Simulation summary

With DD-r²SCAN, we obtain for interstitial H next to interstitial H in HfO2 in Pca21 (in its lowest form at each charge) (remark: not checked against measurements) an algebraically smallest eigenvalue of Pij, the elastic dipole tensor, in the 0 charge state (positive if the crystal expands) of 6.7 eV, a P2 (q = 0), elastic dipole tensor eigenvalue with P1 ≤ P2 ≤ P3 (positive for expansion) of 7.3 eV and an elastic dipole tensor, max. principal value (q = 0, > 0 for expansion) of 9.5 eV.